First-principles data

1. m-HfO2, Ir atom occupying a Hf lattice site (IrHf), defect charge +2, electron spin 3/2, point symmetry ~C1: DD-PBE0 on HSE06 geometries (remark: the ground state is unsure) net unpaired spin on all hafnium atoms combined 0.02 electrons, net unpaired spin on all iridium atoms combined 1.62 electrons, net unpaired spin on all oxygen atoms combined 1.35 electrons